We ran PBEsol on HSE06 geometries on a Nb atom occupying a Hf lattice site (Nb_Hf) in monoclinic hafnium oxide (spin-1/2 center with charge 0 and roughly C1 symmetry) and found that its total hafnium spin population is 0.08 electrons, its total niobium spin population is 0.69 electrons and its total oxygen spin population is 0.23 electrons.
We ran ωB97M-V/SMD//B3LYP-D4 on the aqueous oxidation of the Si-H bond of Si(GeH3)3-H (a SiGe cluster model) by H2O2 with F⁻ (3 extra waters included explicitly, relative to the preassociated etchant at 1 M, multistep oxidation path) (remark: this method missed its lab check) and found that its Eel(reactant complex) − Eel(separated reactants) is -27.0 kJ/mol, its electronic energy of TS1 (Si–F bond formation) relative to the isolated reactants is 4.9 kJ/mol, its electronic energy of INT (adduct) relative to infinitely separated reactants is -4.2 kJ/mol, its electronic energy of the second transition state relative to the separated reactants, H-O forms, Si-H breaks, O-O breaks and H transfer is 86.4 kJ/mol and its E_elec(PC) rel. to isolated reactants is -439.9 kJ/mol.
When the band of the symmetric C-H stretch of CH2 bonded to C and N (the lower in wavenumber of 2 such; one mode per cell) at the reacting site before the step (O)2Hf(NEtMe)2* + H2O → (O)2Hf(NEtMe)(OH)* + HNEtMe (earlier: Hf(NEtMe)4 binds at O-H and loses NEtMe as HNEtMe, then the grafted group loses NEtMe as HNEtMe to another O-H) on amorphous SiO2 with 4.1 OH per nm² (1.5 nm² cell) is calculated with DFT (PBEsol) (remark: not checked against measurements; one small patch, and a learned potential made the glass), the IR intensity per cell with the field normal to the surface is 38 km/mol.
We ran r2SCAN meta-GGA on cleavage fracture on (110) planes in iridium (Fm-3m, #225) (stepped cut, 2.72 × 7.69 Å cell) (remark: not checked against measurements; r2SCAN probably overstates the clean faces' magnetism) and found that its relaxed cleavage energy (sum over both faces, most stable structure found in r2SCAN) is 6.21 J m-2.
We ran PBEsol on HSE06 geometries on the H–Sn complex (H_i–Sn_Ge) in germanium-I (at the measured lattice, charge 0, spin 1/2, about C3v symmetry, nucleus: Ge with 3 Ge at 2.43 to 2.45 Å and 1 Sn at 2.60 Å, 2.6 Å from the atom with the most spin, mean of 3 alike) (remark: this charge is never the stable one; not a gapped ground state in this method; sensitive to the k-mesh) and found that its local spin population from Voronoi analysis is 0.016 electrons.
We ran r2SCAN+rVV10 on InMe3 adsorbed on bare Si(111), with adatoms and rest atoms (2×2) (adsorbed without dissociation, 0.65/nm²) (remark: at best metastable, as a reacted form is lower in r2SCAN+rVV10) and found that its adsorption-induced deformation energy of the surface is 0.06 eV, its distortion energy of the adsorbate, E_dist,ads is 0.20 eV, its interaction energy between the distorted adsorbate and distorted surface is -1.33 eV and its non-local van der Waals contribution to the adsorption energy is -0.33 eV.
We ran rev-vdW-DF2 on the reaction Ru(hfac)2(CO)2* → Ru(CF3C(O)CC(CF3)O)(hfac)(CO)2* + H* on Ru(0001) precovered with 3.8 NH per nm² (1.59 nm² cell, hfac: hexafluoroacetylacetonate) and found that its C–H distance in the transition state, breaking bond is 1.60 Å, its imaginary frequency of the transition state (magnitude, rigid slab) is 900 cm⁻¹, its net Bader charge of the adsorbate at the transition state is -2.11 e and its ZPE correction to the forward barrier is -0.17 eV.
When Al(acac)(CH3)2* → Al(CH3)2* + acac* on Ni(111) (acac: acetylacetonate) is calculated with harmonic transition-state theory on optB88-vdW//rev-vdW-DF2 (remark: the same calculation in rev-vdW-DF2 missed its lab check on barriers; a pose with a barely broken bond is lower; DFT didn't follow the whole path), the base-10 logarithm of the forward reaction rate constant in s⁻¹ at 200 °C is 4.2, the base-10 logarithm of the forward reaction rate constant in s⁻¹ at 300 °C is 5.8 and the base-10 logarithm of the forward reaction rate constant in s⁻¹ at 400 °C is 7.0.
We ran PBEsol + non-self-consistent spin-orbit coupling on rescaled r2SCAN geometries on an unsupported Ø 1.15 nm nanowire with [100] axial orientation, made of zirconium trialuminide (I4/mmm, #139) (Strukturbericht D0₂₃, 24 atoms per translational repeat, stoichiometry Al18Zr6, at 300 K, longitudinal current) (remark: not checked against measurements; functionals differ widely on its moments) and found that its ballistic conductance at -0.2 eV relative to the Fermi level is 3.89 G₀, its ballistic conductance at -0.1 eV relative to the Fermi level is 2.75 G₀, its ballistic conductance at +0.1 eV relative to the Fermi level is 3.80 G₀ and its ballistic conductance at +0.2 eV relative to the Fermi level is 4.78 G₀.
We ran r2SCAN+rVV10 on the band of the antisymmetric Si-N stretch of N bonded to Hf and three Si (mixed with the skeletal bend at Si bonded to four N; the higher in wavenumber of 2 such; 4 modes per cell) at the reacting site after the step N-Hf(NH2)(NMe2)2* + NH3 → N-Hf(NH2)2(NMe2)* + HNMe2 (earlier: Hf(NMe2)4 binds at N-H and loses NMe2 as HNMe2, then NH3 replaces the grafted group's NMe2 with NH2, releasing HNMe2) on β-Si3N4(0001) with 6.0 NH2/nm² and 6.0 NH/nm² (computational cell 1.5 nm² in area) (remark: such values missed their lab check in r2SCAN+rVV10; the product may have lower forms) and found that its min. harmonic freq. in the band is 927 cm⁻¹, its highest harmonic frequency in the band is 959 cm⁻¹, its harmonic IR band position for out-of-plane polarization is 953 cm⁻¹ and its harmonic wavenumber ν̃ probed by an in-plane electric field is 948 cm⁻¹.
When a Cl atom (bonded to 2 Ga of the surface) of reacted SiHCl3 (split into Cl2HSi (on Ga and O) and Cl (on Ga)) on bare β-Ga2O3(010) (coverage 0.73 per nm²) is calculated with HSE06 ΔSCF on r2SCAN+rVV10 geometries (remark: its lab check passed, but had no case like this; the surface is metastable, as it has a lower form; other products may be lower), the binding energy Eb of the chlorine 2p3/2 level with respect to the vacuum level of the surface without adsorbates (calibrated to one measured line) is 205.49 eV.